First-principles data

Task: estimate the SCAN result for monoclinic In5AlN4AsP (space group Cm, No. 8).
Answer: density of electronic states g(E) within roughly 0.4 eV on either side of the Fermi level 0.062 states/eV per atom

Task: estimate the DFT (r2SCAN) result for the (001) surface of ZrTa2Si6 (space group C222) (20.1 Å film).
Answer: E_vac − EF 4.11 eV

Q: What does DFT-PBE give for neutral interstitial hydrogen in γ-molybdenum monocarbide (space group P-6m2, No. 187) (36-atom host supercell, chemical potentials taken from the elemental phases)?
A: The E_f is 0.62 eV.

Q: What does DFT (LDA) give for the (11-20) trigonal platinum ditelluride surface (space group P-3m1, No. 164) (4.1 Å thin film)?
A: The avg. NN distance rNN is 2.522 Å, the film thickness (nucleus to nucleus) is 1.833 Å and the minimum interatomic distance is 2.522 Å.